DFT results

Calculations on AgZnInTe3 in Cm with HSE06 yield a calculated band gap of 1.02 eV.

With HSE06, we obtain for In2SiTe in I-42d a calculated band gap of 1.10 eV.

Calculations on BaCu4VO(PO4)4 in P4212 with r2SCAN+U+rVV10 yield a calculated band gap of 1.48 eV.

With HSE06, we obtain for K2LiFeO3 in Cmme a calculated band gap of 4.49 eV.